| Compound | Symmetry | Case | Method | Remark | Surface energy γ [J/m^2] | experimental value |
|---|---|---|---|---|---|---|
| RuBe7Ge8As16 | P1 | (011) slab | r2SCAN | - | 0.80 | - |
| V3W3B8 | Pmm2 | (110) slab | r2SCAN | - | 2.67 | - |
| Cu3BS4 | I-42m | (110) slab | r2SCAN | - | 0.53 | - |
| PrMn2Ge2 | I4/mmm | (104) surface | r2SCAN | - | 1.15 | - |
| Cs2Sb3Te6 | C2/m | (010) slab | r2SCAN+rVV10 | - | 0.19 | - |
| LaCo2Ga5 | Immm | (010) surface | r2SCAN | - | 1.36 | - |
| Ti3MoAl2 | P-3m1 | (10-13) surface | r2SCAN | - | 2.37 | - |
| rock-salt LaP | Fm-3m | (100) surface | r2SCAN | - | 0.67 | - |
| Ca2RuSi2 | C2/m | (20-1) slab | r2SCAN | - | 0.62 | - |
| cubic Y2O3 | Ia-3 | (111) slab | r2SCAN | - | 1.07 | Y2O3 (cubic, Ia-3): mean surface energy 1.66 J/m² (surface enthalpy) |
| InVO4 | I41/amd | (100) surface | r2SCAN | - | 0.53 | - |
| tetragonal double perovskite Sr2GaSbO6 | - | (121) slab | r2SCAN | may be polar | 1.36 | - |
| ThMn2Co3 | P6/mmm | (20-21) slab | r2SCAN | - | 1.81 | - |
| Mo2AlGe3 | P3212 | (3-1-21) slab | r2SCAN | - | 1.84 | - |
| Sn4Te3S | Pmn21 | (001) slab | r2SCAN | - | 0.24 | - |
| CaPbSnO3 | Pnma | (101) slab | r2SCAN | perhaps lowered by a distortion | 0.48 | - |
| YRh3 | P63/mmc | (20-23) slab | r2SCAN+rVV10 | - | 2.32 | - |
| HoZrAl4 | F-43m | (110) surface | r2SCAN | - | 1.64 | - |
| ReSi | P213 | (111) surface | PBEsol | - | 2.64 | - |
| CsC2N3 | Pbcm | (010) slab | r2SCAN | - | 0.11 | - |
| MnCo7 | Im-3m | (211) slab | r2SCAN | - | 2.64 | - |
| μ-Nb6Fe7 | R-3m | (10-14) surface | r2SCAN | - | 2.74 | - |
| AgMg2InTe4 | I-42m | (110) slab | r2SCAN | - | 0.33 | - |
| Ca2Ga3 | Immm | (011) slab | r2SCAN | - | 0.73 | - |